According to r²SCAN, Mg₂In₆Ga (C2/m) has a formation energy from the elements of -0.02 eV per atom.